the Ti(OH)$_{3}$F···H$_{2}$O precursor complex on the gas-phase protolysis pathway to Ti(OH)$_{4}$ + HF (total electron spin 0) was studied in ωB97X-D3(BJ), where its Ti-F bond length (bond that breaks during the reaction) equals 1.80 Å, its Mayer bond order of the Ti–F bond broken in the reaction equals 0.86, its H-O bond length (bond that breaks during the reaction) equals 0.97 Å, its Mayer bond order of the H–O bond broken in the reaction equals 0.96, its d(Ti–O) for the bond formed by the reaction equals 2.42 Å and its Mayer bond order of the new Ti–O bond made by the reaction equals 0.28.